Compound, Symmetry, Functional, Remark, Result, experimental value
BaSn2O2(OH)2, "P21/m, No. 11", HSE06, -, calculated direct band gap 2.93 eV, -
AgMg2GaS4, I-42m, HSE06, -, calculated direct band gap 3.33 eV; density 3.31 g/cc; E_compound − E_competing phases 5 meV/atom, -
CsAlSe2, "C2/c, No. 15", HSE06, -, calculated direct band gap 3.91 eV; calculated energy gap including spin-orbit interaction 3.88 eV, -
CdZn2Te2Se, "Cc, No. 9", HSE06+D3, -, calculated direct band gap 1.97 eV; calculated energy gap including spin-orbit interaction 1.75 eV; density 5.84 g/cc; E_compound − E_competing phases 25 meV/atom, -
Ba2Zr3S8, "C2/m, No. 12", HSE06, -, calculated direct band gap 2.56 eV; calculated energy gap including spin-orbit interaction 2.40 eV, -
PrSbO4, "P21/c, No. 14", HSE06, 4f levels left out, calculated direct band gap 4.11 eV; calculated energy gap including spin-orbit interaction 4.08 eV, -
Cu2ZnSnTe2S2, "C2, No. 5", HSE06, -, calculated direct band gap 0.84 eV; calculated energy gap including spin-orbit interaction 0.73 eV, -
beta-Ga2Se3, Cc, HSE06, -, calculated direct band gap 2.14 eV, "band gap = 1.98 eV (β, 300 K, electrical)"
SrGaTaO5, "C2/c, No. 15", HSE06, -, calculated direct band gap 5.34 eV; calculated energy gap including spin-orbit interaction 5.24 eV; density 6.33 g/cc; E_compound − E_competing phases -12 meV/atom, -
SrCuP, "P63/mmc, No. 194", HSE06, -, calculated direct band gap 1.04 eV; calculated energy gap including spin-orbit interaction 0.33 eV, -
SrGe4O9, "P321, No. 150", HSEsol, -, calculated direct band gap 5.36 eV; density 4.98 g/cc; E_compound − E_competing phases 3 meV/atom, -
CaSiF6, Fm-3m, HSE06, -, calculated direct band gap 9.72 eV, -